First-principles data

r²SCAN+U run on Co3 F4 O2 (space group #14) finished: isochoric specific heat capacity (298 K) = 0.641 J/(g K)
r2SCAN run on F5 Sb1 Sr1 (space group #57) finished: isochoric specific heat capacity (298 K) = 0.505 J/(g K)
r²SCAN+rVV10 run on aluminium trichloride (AlCl3) (space group #12) finished: isochoric specific heat capacity (298 K) = 0.664 J/(g K)
r2SCAN run on Be4 O7 Te1 (space group #216) finished: isochoric specific heat capacity (298 K) = 0.616 J/(g K)
r²SCAN+U run on Mg7FeSi4O16 (space group P-1) finished: isochoric specific heat capacity (298 K) = 0.794 J/(g K)
r2SCAN run on Cr2 Ga1 K1 O8 (space group #12) finished: isochoric specific heat capacity (298 K) = 0.637 J/(g K)
r2SCAN run on magnesium orthotellurate (Mg3TeO6) (space group #148) finished: isochoric specific heat capacity (298 K) = 0.609 J/(g K)
r²SCAN+rVV10 run on AgGaTeS (space group Cc) finished: isochoric specific heat capacity (298 K) = 0.278 J/(g K)